Simulation summary

CeSnO4 (space group P4/mmm), 1 + 1 superlattice by LDA (remark: doubtful) → hole effective mass m<sub>h</sub>* harmonically averaged over directions 1.365 mₑ
In<sub>2</sub>NAs (space group P-4m2), -1.6% biaxial strain in the (001) plane by SCAN → electronic density of states near the Fermi level (within about 0.2 eV) 0.192 states/eV per atom, mean Fermi velocity ⟨v<sub>F</sub>⟩ 3.043 10⁵ m/s
InAgSb (space group P4/nmm) by MACE-MPA-0 (machine-learned potential) → heat of formation 0.04 eV per atom
AlPt<sub>2</sub>Mg (space group I4/mmm) by GGA-PBEsol → electronic density of states near the Fermi level (within about 0.2 eV) 0.239 states/eV per atom, mean Fermi velocity ⟨v<sub>F</sub>⟩ 9.906 10⁵ m/s, isotropic shear modulus μ (Hill approximation) 68.00 GPa, E<sub>Hill</sub> 180.4 GPa, single-crystal elastic constant C11 235.8 GPa, single-crystal elastic constant C12 140.2 GPa